DFT-r2SCAN run on tetragonal BaAu₂Ga₂ intermetallic (No. 139), uniaxial strain ε = +0.75% along [001] finished: mean transverse strain ε_trans = -0.257 %
DFT-r2SCAN run on trigonal AlBP₂ (No. 156), uniaxial strain ε = +1% along [112̄0] finished: mean transverse strain ε_trans = -0.165 %
DFT-r2SCAN run on rhombohedral NaBiHf₂O₆ (sodium bismuth hafnium oxide) (No. 146), uniaxial strain ε = +1% along [112̄0] finished: mean transverse strain ε_trans = -0.274 %
r2SCAN+D3(BJ) run on rhombohedral ordered In₀.₅Ga₀.₅S (No. 160), uniaxial strain ε = +1% along [0001] finished: mean transverse strain ε_trans = -0.077 %